DFT results

Within r²SCAN+rVV10, the reaction Hf(NMe2)4 → HfC8H24N4(H)* (in which the surface's O-H bond parts, with what it took from the surface in brackets; Hf(NMe2)4 = tetrakis(dimethylamido)hafnium) on aminated monoclinic HfO2(001), with 3.8 bridging NH2 and 3.8 bridging OH per nm² (1.06 nm² cell) (remark: crowded by its periodic images; the slab has a lower form) is found to have a dTS(N–H) of the bond formed in the reaction of 1.35 Å, a dTS(O–H) of the bond cleaved in the reaction of 1.19 Å and a lower bound for the imaginary normal-mode frequency of the first-order saddle point of 731 cm^-1.